{"compound": "SrCuTiS₃", "space_group": "Cmcm", "system": "double counting: fixed, bands: r2scan, kelvin: 600", "method": "r2SCAN+DMFT at 600 K with a fixed double counting, paramagnetic", "largest long-time local moment (z component, paramagnetic DMFT) [μB]": 0.96, "largest DMFT instantaneous local moment m_inst along the spin quantisation axis [μB]": 1.55}
{"compound": "Ca₃Co₃Fe₂O₁₂", "space_group": "Ia-3d", "system": "double counting: fixed, kelvin: 600", "method": "PBEsol+DMFT at 600 K with a fixed double counting, paramagnetic", "largest long-time local moment (z component, paramagnetic DMFT) [μB]": 3.08, "largest DMFT instantaneous local moment m_inst along the spin quantisation axis [μB]": 3.33}